According to r2SCAN+rVV10, an iron substitutional on platinum in BaPtZnIn intermetallic (#160) (1 in 8) has a density of states within about 0.4 eV of the Fermi level of 0.535 states/eV per atom, a spin polarisation near the Fermi level of -7.45 %, a net spin moment of the cell of 2.631 μB and a largest spin moment on one atom of 2.895 μB.
At the r2SCAN+SOC level, a zinc substitutional on gallium in HfNiGa intermetallic (#189) (1 in 9) shows a density of states within about 0.4 eV of the Fermi level of 0.386 states/eV per atom.
At the EV93 level, a neutral titanium-on-silicon antisite defect in TaTi₂C₂Si (#164) (48-atom cell) shows a density of states within about 0.4 eV of the Fermi level of 0.343 states/eV per atom.
At the r2SCAN level, Cl substituting for Se (site 3 of 3) in In6GaTe4Se3 (Cm) (1 in 9) shows a density of states within about 0.4 eV of the Fermi level of 0.401 states/eV per atom.
At the r2SCAN+SOC level, an indium substitutional on niobium in niobium telluride (Nb₃Te₄) (#176) (1 in 18) shows a density of states within about 0.4 eV of the Fermi level of 0.391 states/eV per atom.
At the PBEsol level, a gold substitutional on osmium in gadolinium osmium silicide (GdOs₂Si₂) (#139) (1 in 10) shows a density of states within about 0.4 eV of the Fermi level of 0.520 states/eV per atom, a spin polarisation near the Fermi level of -9.71 %, a net spin moment of the cell of 34.99 μB and a largest spin moment on one atom of 6.985 μB.
At the BEEF-vdW level, an aluminum substitutional on gallium in LaPd₂Ga intermetallic (#166) (1 in 8) shows a density of states within about 0.4 eV of the Fermi level of 0.595 states/eV per atom.
At the HSE06 level, a neutral silicon monovacancy (next to 2 Hf, 2 Si and 5 Ti) in ordered Hf₀.₂₅Ti₀.₇₅Si (#26) (32-atom cell) shows a density of states within about 0.4 eV of the Fermi level of 0.395 states/eV per atom.
According to HISS, a titanium substitutional on copper in triclinic CuWO₄ (1 in 4) (remark: not the ground state) has a density of states within about 0.4 eV of the Fermi level of 0.000 states/eV per atom, a net spin moment of the cell of 1 μB and a largest spin moment on one atom of 0.829 μB.
According to r2SCAN, ordered In₀.₅Al₀.₅S (#12) has a density of states within about 0.4 eV of the Fermi level of 0.057 states/eV per atom.
According to SCAN, a tungsten substitutional on chromium in hexagonal Cr₂N (1 in 18) has a density of states within about 0.4 eV of the Fermi level of 1.006 states/eV per atom.
According to optB88-vdW, a neutral In-on-Ir antisite in Mg3Ir2RhIn3 (P-62m) (27-atom cell) has a density of states within about 0.4 eV of the Fermi level of 0.452 states/eV per atom.